Simulation summary

r2SCAN predicts that CuNiRhSb in F-43m has a lightness (L*) of 68, a CIE a* of 1, a CIELAB yellow-blue coordinate b* of -2 and a C*ab of 3.
r2SCAN predicts that HfNi2P4Pd2Zr2 in Pm has an average QTAIM atomic volume of Hf of 12.8 Å^3, an average QTAIM atomic volume of Zr of 13.2 Å^3, an average QTAIM atomic volume of Ni of 12.0 Å^3, an average QTAIM atomic volume of Pd of 17.5 Å^3 and an average QTAIM atomic volume of P of 18.7 Å^3.
r2SCAN gives Ir2ScY in Cmmm a V/N of 18.3 Å³ per atom.
HSE06 predicts that CsMnPaSe3 in Cmcm has a calculated E_gap of 0.00 eV.